Formula & Space group & System & Functional & Remark & Result \\
\hline
TaFeGe & P-62m, no. 189 & (10-10) surface plane, 16.1 Å film & DFT (PBEsol) & - & vacuum work function 4.25 eV \\
V4CrMn3 & P4/mmm, no. 123 & W_Cr defect, 1 in 4 & DFT (PBEsol) & doubtful: the average over energy may be far from the value at the Fermi level itself, and can even change the other way & DOS within ~0.4 eV of EF 0.586 states/eV per atom \\
NiPdAuZn & Pmmm, no. 47 & - & PBEsol+DMFT & - & maximum PM-phase persistent d-shell moment 0.514 μB; instantaneous d-shell moment (maximum over sites) 0.993 μB; quasiparticle mass enhancement 1/Z 2.650 \\
CdHg6SeTe6 & Imm2, no. 44 & neutral Se_Hg defect (site 3 of 3), 28-atom cell, from the pure elements & OFR2 & doubtful: it includes the strain energy of another functional's geometry & formation energy E_f 1.35 eV \\
Ag2HgSiSe3Te & Cm, no. 8 & (010) surface plane, 4.2 Å film & hybrid DFT (HSE06) & - & γ_surf 0.24 J m⁻² \\
Ni8B3C & P422, no. 89 & - & RPA@r²SCAN & doubtful: the cell and its end members may not have kept one structure & Ni2B–Ni2C mixing energy (I4/mcm endmembers as reference) 5.009 meV per atom \\
diamond cubic Si & Fd-3m & Mo substituting for Si, 1 in 54 & DFT (PBEsol) & - & substitutional energy 3.25 eV \\
Co5NiGa6 & Cmmm & (010) surface, 12.0 Å film & PET-OMat-S (machine-learned potential) & - & γ_surf 1.23 J m⁻² \\
1T-SiTe2 & - & Ir_Si defect, 1 in 9 & OFR2 & doubtful: it includes the strain energy of another functional's geometry & substitutional energy -1.64 eV \\
TaNb8 & I4/mmm, no. 139 & neutral N_i defect, 27-atom cell, Ta-rich & mBEEF & doubtful: it includes the strain energy of another functional's geometry & formation energy E_f -2.68 eV \\
NbVO5 & Pnma & Ru substituting for V, 1 in 4 & hybrid DFT (HSE06) & - & computed largest energy gap near the Fermi level 0.827 eV; computed E_LUMO − E_HOMO 0.000 eV; total spin magnetic moment of the cell 1 μB; maximum site-projected spin moment 0.578 μB \\
FeIr2Rh & - & thin film exposing the (100) face, about 8 Å thick ({110} on the underlying tetragonal axes), with Ru for the outermost Fe & DFT (PBEsol) & - & vacuum work function 5.35 eV \\
Ta3C2 & R-3c, no. 167 & (0001) surface plane, 9.9 Å film & DFT (LDA) & doubtful: it includes the strain energy of another functional's geometry & γ_surf 3.97 J m⁻² \\
ordered Mg0.4Zn0.6S & I-4m2, no. 119 & (100) surface plane, 3.9 Å film & DFT (PBEsol) & - & CBM depth below vacuum 3.35 eV \\
CaNi4AsP2 & P4/mmm & neutral P vacancy, 32-atom cell, from the pure elements & hybrid DFT (HSE06) & doubtful: it includes the strain energy of another functional's geometry & formation energy E_f 1.95 eV \\
Y2NiN2 & I4/mmm, no. 139 & (110) surface plane, 9.7 Å film & DFT (LDA) & - & vacuum work function 3.18 eV \\
Hf2Ni12Si7 & P-3, no. 147 & - & r²SCAN+SOC & - & DOS within ~0.4 eV of EF 0.473 states/eV per atom \\
C11b Cr2Al & I4/mmm & Ti substituting for Cr, 1 in 18 & hybrid DFT (HSE06) & - & DOS within ~0.4 eV of EF 0.451 states/eV per atom \\
Mg2ScPd2 & P-3m1, no. 164 & (10-11) surface plane, 12.7 Å film & DFT (PBEsol) & - & vacuum work function 3.68 eV \\
LaSAt & R-3m, no. 166 & neutral V_At defect, 24-atom cell & r²SCAN+D3(BJ) & - & total spin magnetic moment of the cell 1 μB; maximum site-projected spin moment 0.087 μB \\
MgLa2RhO6 & P21/c & (010) surface, 11.2 Å film & hybrid DFT (HSE06) & doubtful: this k-mesh is coarse for a metal & VBM depth below vacuum 6.16 eV \\
ordered W0.5Mo0.5Ge0.5Si1.5 & P4/mmm, no. 123 & neutral V_Si defect (next to 4 Ge, 1 Mo, 1 Si and 4 W), 48-atom cell & DFT (LDA) & - & DOS within ~0.4 eV of EF 0.273 states/eV per atom \\
Ge3Se2Te & P2_1/m, no. 11 & (010) surface plane, 6.1 Å film & hybrid DFT (HSE06) & - & VBM depth below vacuum 4.90 eV \\
MgPbS2 & R-3m, no. 166 & (11-20) surface plane, 7.8 Å film & DFT (r2SCAN) & - & CBM depth below vacuum 2.95 eV \\